DFT results

## Al$_{0.7}$Si$_{0.3}$N$_{1.1}$ deposited on 4H-SiC
dielectric-dependent PBE0 results
remark: a learned potential made the glass
calculated dielectric film band gap (E$_g$): 4.214 eV

## C49-TiSi$_2$(131)/Si(111) interface with Pd substituted for Ti, incorporated dose: 1.3x10^14 at/cm2
r²SCAN results
remark: another sort of site lies lower; a nearly equal site gives another shift; an idealized interface; this method failed its lab check
interstitial site energy in the bulk-like region of Si, referenced to the main interfacial site: 1.53 eV
energy of the substitutional solute in the first atomic layer on the Si side, relative to the primary interface site: -0.41 eV
ΔE (Ti-substitutional, 1st atomic layer of C49-TiSi$_2$, vs. main interface site): 0.00 eV
segregation-profile energy at the Si site in the bulk-like region of C49-TiSi$_2$, zero at the main interface site: 0.50 eV
segregation-profile energy at the Ti site in the bulk-like region of C49-TiSi$_2$, zero at the main interface site: 1.88 eV